According to rev-vdW-DF2, the reaction Ru(Me-amd)2(CO)2* → Ru(CH3NC(CH3)NCH2)(Me-amd)(CO)2* + H* on Ru(10-15) precovered with 10.6 B per nm² (1.69 nm² cell, Me-amd: N,N'-dimethylacetamidinate) (remark: this method missed its lab check on clean surfaces' barriers; the barrier may be far too high, as the path may not begin at the reactant's lowest pose; the surface itself rearranges; the search may have missed a lower arrangement of the layer) has a transition-state energy referenced to the vapor-phase reactant of -2.65 eV. At the RPBE//rev-vdW-DF2 level, the reaction CH3CH(CH3)OH* → CH3CH(CH3)O* + H* on Mo(110) precovered with 4.5 N(CH3)2 per nm² (1.12 nm² cell) (remark: the layer rearranges into a higher form than its reference, and a lower one may exist; any barrier to entering the layer is left out) shows a transition-state energy referenced to the vapor-phase reactant of 1.81 eV. At the rev-vdW-DF2 level, the reaction Ir(hfac)(CO)2* → Ir(hfac)(CO)* + CO* on Ir(211) precovered with 7.7 NH per nm² (1.82 nm² cell, hfac: hexafluoroacetylacetonate) (remark: this method missed its lab check on clean surfaces' barriers; the top lies below the separated reactants or products) shows a transition-state energy referenced to the vapor-phase reactant of -1.67 eV. According to r2SCAN+rVV10//rev-vdW-DF2, the reaction Rh(acac)(cod)* → Rh(acac)* + cod* on Rh(211) precovered with 11.2 B per nm² (1.78 nm² cell, acac: acetylacetonate, cod: 1,5-cyclooctadiene) (remark: the same calculation in rev-vdW-DF2 missed its lab check on clean surfaces' barriers; the barrier may be far too high, as the path may not begin at the reactant's lowest pose; DFT didn't follow the whole path; the slab's lower magnetic state isn't used) has a transition-state energy referenced to the vapor-phase reactant of -2.76 eV. According to rev-vdW-DF2, the reaction Ni(Me-amd)2* → Ni(Me-amd)* + Me-amd* on Ni/Si-terminated NiSi(111) precovered with 2.6 Si per nm² (1.54 nm² cell, Me-amd: N,N'-dimethylacetamidinate) (remark: this method missed its lab check on clean surfaces' barriers) has a transition-state energy referenced to the vapor-phase reactant of -4.20 eV and a transition-state destabilisation relative to the clean surface, both energies referenced to the gas (positive = less stable) of 0.47 eV.